Simulation summary

anatase TiO2 with 1 Lu for Ti and 1 Ta for Ti in 8 formula units, lowest arrangement found, stress-free, space group P2, the ideal anatase cell's axes a ≤ b, single domain at 0 K and fixed strain by GGA-PBEsol (remark: the same calculation in r2SCAN+rVV10 missed its lab check; functionals disagree over twofold along one direction; functionals disagree on whether it's polar; the cell is polar, so this may be a frozen ferroelectric's response) → mean static dielectric constant ε0 53.3, total (electronic + ionic) dielectric constant along a 67.4, zero-frequency dielectric constant for E ∥ b 67.4, c-axis static dielectric constant 25.2
amorphous indium gallium zinc oxide (In:Ga:Zn = 4:1:1 in atomic ratio) with interstitial oxygen, at a site where it rests at charge 0 as a peroxide ion, with O bonded to Zn at 2.04 Å, In at 2.20 Å, In at 2.46 Å, and O bonded to In at 2.10 Å, In at 2.35 Å, Fermi level at the conduction band minimum, against ½O2 by HSE (remark: a learned potential made the glass; not checked against measurements, and a related check on crystals missed; one site in one model) → E^f (q = 0) 1.06 eV, E^f (q = -2) -0.43 eV
SiO2 on the polar faces of 4H-SiC, O atom (bonded to 1 Si at 1.53 Å; 0.0 Å from the defect's centre; 3.4 Å into the amorphous SiO2 from the interface at the Si face (0001) of 4H-SiC) at an O dangling bond (backed by one Si) (charge -1; 3.4 Å into the amorphous SiO2 from the interface at the Si face (0001) of 4H-SiC) in a stack by HSE06 ΔSCF (remark: atoms' shifts narrowly missed their lab check; one small model of the interface) → O 1s binding energy shift with respect to the same atom without the defect -4.84 eV
m-HfO2 (001) slab in vacuum (P21/c, 6 cation layers), with 2 H2O taken up on each face per 26 Å² cell by r2SCAN+rVV10 (remark: not checked against measurements; sensitive to the arrangement of H) → absolute vacuum-level difference between the two surfaces 0.01 eV, change in ionization potential relative to the bare film (from the bulk VBM, averaged over both surfaces) -1.50 eV
host Zn-O bond close to the interface of an amorphous HfO2 film on amorphous InGaZn4O7, 1.9 Å into the amorphous InGaZn4O7 from interface 2, total charge 0, reaction: among the atoms of Zn-O + HF, a step that breaks Zn-O, Zn-F, O-Hf, Hf-O and O-H and forms Zn-F, O-Hf, O-H and Hf-O by r2SCAN + harmonic transition-state theory (remark: one path at one site in one model; a more direct path may be much lower; may include a change elsewhere in the stack; an end point may not be fully relaxed; only H's modes are counted; no tunnelling; not checked against measurements) → hydrogen-to-deuterium isotope effect on the forward reaction rate at 125 °C 1.7, hydrogen-to-deuterium isotope effect on the forward reaction rate at 400 °C 1.6, KIE (kH/kD) of the reverse reaction at 125 °C 1.5, KIE (kH/kD) of the reverse reaction at 400 °C 1.4
gas-phase dissociative ionization e⁻ + Ta(NtBu)H3 → Ta(NtBu)H2 + H⁺ + 2 e⁻ by ωB97M-V//ωB97X-D3(BJ) (remark: not checked against measurements) → thermochemical threshold at 0 K 16.87 eV
ferroelectric orthorhombic (Pca2_1) Hf0.5Zr0.5O2(001) sandwiched between short-circuited Ta(001) electrodes, 8 cation planes thick, ordered alloy, bcc Ta strained to fit the film, abrupt single-domain model, polarization counted from cubic fluorite by TASK on r2SCAN+rVV10 geometries (remark: the same calculation in HSE06 missed its lab check) → electron barrier height for polarization directed away from the interface 1.66 eV, electron Schottky barrier height with polarization pointing toward the interface 1.27 eV, Φp (P pointing away from the interface) 3.67 eV, hole SBH at the interface on the head side of the polarization vector 4.06 eV
amorphous 4:2:3 indium-gallium-zinc oxide, O atom (of a hydroxyl; neighbours Ga at 1.89 Å (which has 5 O), Zn at 1.93 Å (4 O); H at 0.995 Å; 0.99 Å from the defect) at interstitial H (charge +1; as a hydroxyl; nearest metals Ga at 2.3 Å, Zn at 2.4 Å, Ga at 2.8 Å, In at 3.1 Å and Zn at 3.2 Å) by HSE06 ΔSCF on r2SCAN geometries (remark: a learned potential made the glass; without the cell's charged background, about 0.2 eV higher per unit of positive charge) → O 1s chemical shift in binding energy, referenced to the average of all O sites in the defect-free film 1.50 eV
gaseous CH2Cl2⁺, doublet, cation of: dichloromethane by ωB97X-D3(BJ) → Hirshfeld charge of the carbon atom 0.07 e, Hirshfeld atomic charge of each H 0.12 e, Hirshfeld atomic charge of each Cl 0.35 e, Hirshfeld spin density on C 0.02, Hirshfeld spin population on each H atom 0.00, Hirshfeld spin population on each Cl atom 0.49
model SiOCH: methylated a-SiO2, 2.8 Si-CH3 nm⁻², 1.4 OH nm⁻², reaction Ru(dmbd)(CO)3 → Ru(dmbd)(CO)2* + CO (Ru(dmbd)(CO)3 = tricarbonyl(2,3-dimethylbutadiene)ruthenium), 1.45 nm² cell, gas at 10 Pa by transition-state theory on ωB97M-V//r2SCAN+rVV10 (remark: r2SCAN+rVV10 missed its lab check on sticking probabilities; one patch of a glass that a learned potential made; the slab may have a lower form) → Arrhenius activation energy for reaction from the adsorbed state (250 °C) 1.62 eV, log10 of the rate constant from the adsorbed state in s⁻¹ at 250 °C -2.5, log10 of the reverse rate constant in s⁻¹ at 250 °C 7.0, decadic logarithm of the reaction probability per incident molecule at 250 °C -15.2
rock salt Al0.75Sc0.25N with Lu on 8.33% of the cation sites, stress-free, one quasi-random Al32Sc12Lu4N48 cell by r²SCAN (remark: the same calculation in r2SCAN+rVV10 missed its lab check) → ΔE relative to wurtzite 200.9 meV per formula unit
zinc-blende-type AlN alloyed with Y at a cation fraction of 50%, stress-free, one quasi-random Al24Y24N48 cell by r2SCAN+rVV10 (remark: the same calculation in HSE06 missed its lab check) → calculated Eg (counting any defect levels) 2.64 eV